First-principles data

r²SCAN with spin–orbit coupling predicts that mobile holes (h⁺) in SrCaGa$_{4}$O$_{8}$ (Imm2) has a 600 K Seebeck coefficient when doped to 1e+18 carriers per cubic centimeter of 798 μV/K, a 600 K Seebeck coefficient when doped to 1e+19 carriers per cubic centimeter of 600 μV/K, a 600 K Seebeck coefficient when doped to 1e+20 carriers per cubic centimeter of 402 μV/K and a 600 K Seebeck coefficient when doped to 1e+21 carriers per cubic centimeter of 208 μV/K.
r²SCAN+rVV10 gives RhSeF (C2/m) (at 600 K) an intragrain lattice thermal conductivity along a for a grain size of 100 nm of 2.3 W m-1 K-1, an intragranular κ$_{lat}$ along the b axis (grain size 100 nm) of 11 W m-1 K-1 and an intragrain lattice thermal conductivity along c for a grain size of 100 nm of 5.9 W m-1 K-1.
r²SCAN gives AgZnPS4 (Pna21) (remark: signs depend on the cell's orientation) a piezoelectric tensor component e$_{15}$ of -0.10 C/m², a piezoelectric tensor component e$_{24}$ of -0.14 C/m², a piezoelectric tensor component e$_{31}$ of -0.13 C/m², a piezoelectric tensor component e$_{32}$ of -0.13 C/m² and a piezoelectric tensor component e$_{33}$ of 0.18 C/m².
r²SCAN+rVV10 predicts that RbNaThCl$_{6}$ (P-31c) (remark: has imaginary modes; without LO-TO splitting) has a highest phonon wavenumber at q = 0 (without LO–TO splitting) of 295 cm^-1.
r²SCAN+rVV10 gives orthorhombic CuGeO$_{3}$ (Pmma) (at 600 K) a v$_{median}$ of heat carriers along the axis of smallest κ of 1.7 km/s and a median lifetime of heat-carrying phonons along the direction of lowest thermal conductivity of 5.9 ps.
r²SCAN gives La4CuO7 (C2/m) a mass-specific heat capacity at room temperature of 0.357 J/g·K.
r²SCAN+U gives MnSeO$_{3}$ (P2$_{1}$/c) (remark: without LO-TO splitting) a highest phonon wavenumber at q = 0 (without LO–TO splitting) of 846 cm^-1.
r²SCAN predicts that LuAlO$_{3}$ (Pnma) has a root-mean-square displacement of oxygen atoms along a at 298 K of 0.064 Å, an rms displacement of O along the b axis at 298 K of 0.065 Å and a root mean square atomic displacement (O, ∥ c, 298 K) of 0.065 Å.